{"formula": "ZrNiP", "sg": "P63/mmc", "xc": "DFT-r2SCAN", "field gradient Vzz (Zr) [×10²¹ V/m²]": 0.85, "field gradient's asymmetry (Zr)": 0.00, "quadrupole coupling size (Zr) [MHz]": 3.62, "highest NQR line (Zr) [MHz]": 1.09, "field gradient Vzz (Ni) [×10²¹ V/m²]": -0.14, "field gradient's asymmetry (Ni)": 0.00}